Calculated properties

reaction CH3C(CH3)N* + O* → CH3C(CH2)N* + OH* on the Mo(111) surface
functional: harmonic transition-state theory on rev-vdW-DF2
remark: this method missed its lab check on barriers
log10 of the site-normalized forward rate constant in s⁻¹ at unit coverages, 200 °C: 5.5
log10 of the site-normalized forward rate constant in s⁻¹ at unit coverages, 300 °C: 6.8
log10 of the site-normalized forward rate constant in s⁻¹ at unit coverages, 400 °C: 7.7
common logarithm of the rate constant of the back reaction in s⁻¹ per site, at 300 °C and unit coverages: 7.5

surface reaction BHOH_ads → BH_ads + OH_ads over Ru(0001)
functional: harmonic transition-state theory on RPBE//rev-vdW-DF2
remark: a bond is so stretched that an adsorbate may be little more than its pieces
log₁₀ of the forward rate constant k_f (s⁻¹) at 200 °C: -7.3
log₁₀ of the forward rate constant k_f (s⁻¹) at 300 °C: -3.9
log₁₀ of the forward rate constant k_f (s⁻¹) at 400 °C: -1.5

decomposition of surface-bound BHOC(CH3)(CHC(CH3)(O)) to adsorbed acetylacetonate and adsorbed BH on rhodium (211), acac: acetylacetonate
functional: harmonic transition-state theory on RPBE//rev-vdW-DF2
remark: a bond is so stretched that an adsorbate may be little more than its pieces; further bonds break past the saddle
log₁₀ of the forward rate constant k_f (s⁻¹) at 200 °C: 6.5
log₁₀ of the forward rate constant k_f (s⁻¹) at 300 °C: 7.6
log₁₀ of the forward rate constant k_f (s⁻¹) at 400 °C: 8.4